DFT results

TiTaMo3 in Fmm2, (110) surface, 10.4 Å film by HSE06 (remark: doubtful: it includes the strain energy of another functional's geometry) → surface energy γ 3.02 J m-2
AgPtLa2Mg4 in Amm2, orthorhombic, (010) surface, film thickness 11.0 Å by r²SCAN+SOC (remark: doubtful: it includes the strain energy of another functional's geometry) → surface energy γ 0.99 J m-2
FeAsSe in P21/c, monoclinic, (010) surface, film thickness 5.8 Å by HSE06 (remark: doubtful: it includes the strain energy of another functional's geometry) → surface energy γ 1.11 J m-2
ordered Mg0.2Cd0.8S in I-4m2, tetragonal, (100) surface, film thickness 4.1 Å by mBEEF (remark: doubtful: it includes the strain energy of another functional's geometry) → surface energy γ 0.36 J m-2
Au2Ni in I4/mmm, tetragonal, (110) surface, film thickness 8.0 Å by r²SCAN (remark: doubtful: it includes the strain energy of another functional's geometry) → surface energy γ 1.38 J m-2
InAlSe2 in R3m, (11-20) surface, 3.7 Å film by r²SCAN-L (remark: doubtful: it includes the strain energy of another functional's geometry) → surface energy γ 0.06 J m-2
AgVZr in P4/nmm, tetragonal, (100) surface, film thickness 10.7 Å by r²SCAN → surface energy γ 1.85 J m-2
Ta2NbCN2 in P3m1, (11-20) surface, 5.9 Å film by HSE06 (remark: doubtful: it includes the strain energy of another functional's geometry) → surface energy γ 3.13 J m-2
ZrPd2Sb in P63/mmc, (10-10) surface, 7.7 Å film by HSE06 (remark: doubtful: it includes the strain energy of another functional's geometry) → surface energy γ 1.45 J m-2
Sc5CO5 in C2/m, (100) surface, 4.7 Å film by PBEsol → surface energy γ 2.64 J m-2
InP, (110) surface, film thickness 6.2 Å by WC (remark: doubtful: it includes the strain energy of another functional's geometry) → surface energy γ 0.77 J m-2; vs experiment: surface energy = 0.86 J/m² ((110) face, fracture surface energy)
CaSr2BN3 in P4/mmm, tetragonal, (110) surface, film thickness 7.8 Å by HSE06 → surface energy γ 0.51 J m-2